First-principles data

Compound	Symmetry	Functional	E_f [eV/atom]
Ga2Ac2Te	R-3m	r2SCAN+rVV10	-1.22
BaCuSb	P63/mmc	r2SCAN+rVV10	-0.84
NaBaBO3	C2/m	DFT-r2SCAN	-2.74
Hf8C2O	C2/m	DFT-r2SCAN	-0.88
Ba16HfZr12Ti3O48	I4mm	r2SCANh	-3.58
Ca4N2HBr	R-3m	DFT-r2SCAN	-1.29
CuLuBa2O4	P4/mmm	DFT-r2SCAN	-2.73
In2GeS	I-42d	DFT-r2SCAN	-0.35
MnW7P16O56	P-1	DFT-HSE06	-2.15
Al3Ag2Ca	P6/mmm	DFT-PBEsol	-0.31
Hf3ScN4	C2/m	DFT-r2SCAN	-2.01
Co5Cr	Amm2	DFT-r2SCAN	0.17
CoFeSi	Pnma	DFT-PBEsol	-0.45
Zn3Hf	Cmcm	DFT-r2SCAN	-0.24
BiTbCl6	C2	r2SCAN+rVV10	-1.94
Hf2NiGa3	Cm	DFT-r2SCAN	-0.57
TaB	Cmcm	DFT-r2SCAN	-0.89
Ga3Ta2Zr3	P63/mcm	DFT-r2SCAN	-0.54
RhNiSm2	P21/m	DFT-r2SCAN	-0.58
GdAlSi	I41md	DFT-r2SCAN	-0.66
Nb3S2	I4/mmm	r2SCAN+D4	-0.89
Ga2Mn	P4/mmm	DFT-r2SCAN	-0.16
Mg2WPt9	P4/mmm	DFT-r2SCAN	-0.53
thortveitite-type Cd2As2O7	C2/m	r2SCAN+rVV10	-1.45